* orthorhombic strontium dibromide in Pmn21: r2SCAN meta-GGA ε_∞ 3.03, minimum optical phonon frequency at q = 0 39 cm⁻¹, highest optical phonon frequency for q → 0 including the nonanalytic term 183 cm⁻¹, mean wavenumber of the polar vibrational modes 76 cm⁻¹